With HSE06, we obtain for an interstitial Ir atom (Ir_{i}) in m-hafnium dioxide (charge +2, spin 1/2, about Ci symmetry, nucleus: Hf with 7 O at 2.04 to 2.25 Å and 1 Ir at 2.58 Å, 2.58 Å from the atom with the most spin, mean of 2 alike) a local spin population from Voronoi analysis of -0.004 electrons and an integrated d spin density inside the atomic PAW sphere of -0.004 electrons.